Crystal, Space group, Case, Method, Remark, Calculated minimum vertical band gap [eV]
ordered Cs0.5Rb0.5Te0.5Se0.5, P3m1, -, sX-LDA, -, 1.591
SrIn2S4, I422, -, DFT-LDA, -, 2.113
Ba2ZnAsBi, P21/m, -2% biaxial strain in the (010) plane, DFT-LDA, -, 0.295
Ga4Al2As3Sb3, P3m1, (0001) in-plane biaxial strain of -3%, r2SCAN meta-GGA, doubtful: the gap is so narrow that the bands may be crossed or inverted, 0.116